Computed values

According to PET-OMat-S+D3(BJ) (machine-learned potential), a neutral Ga vacancy in GaS in R-3m (under +2.4% of biaxial strain in the (0001) plane, 52-atom cell, S-rich) has a formation energy of 0.77 eV.

According to r2SCAN+rVV10, the neutral Vac_O defect (next to 2 Ge and 1 Si) in GeSiO4 in Cmmm, orthorhombic (24-atom cell, from the pure elements) (remark: doubtful: it includes the strain energy of another functional's geometry) has a formation energy of 5.32 eV.

According to PET-OMat-S (machine-learned potential), the neutral Vac_Ti defect in ordered inverse spinel dizinc titanate (28-atom cell, from the pure elements) has a formation energy of 13.11 eV.

According to GGA-PBEsol, a neutral Ni-on-Sn antisite in Ni3Sn in P63/mmc (24-atom cell, Sn-rich) has a formation energy of 2.00 eV.

According to r2SCAN+rVV10, the neutral Vac_Sc defect in scandium orthotantalate (ScTaO4) in C2/c, monoclinic (24-atom cell, from the pure elements) (remark: doubtful: it includes the strain energy of another functional's geometry) has a formation energy of 15.17 eV.

At the PET-OMat-S (machine-learned potential) level, the neutral Ni_i defect in MoNiP2 in P6_3/mmc, hexagonal (32-atom cell, from the pure elements) shows a formation energy of 0.84 eV.

At the GGA-PBEsol level, the neutral Vac_S defect in thallium bismuth disulfide (TlBiS2) in R-3m, rhombohedral (28-atom cell, from the pure elements) shows a formation energy of 1.75 eV.

According to rev-vdW-DF2, the neutral Vac_Te defect (site 4 of 4) in MoW3Se4Te4 in P3m1, trigonal (36-atom cell, from the pure elements) has a formation energy of 2.43 eV.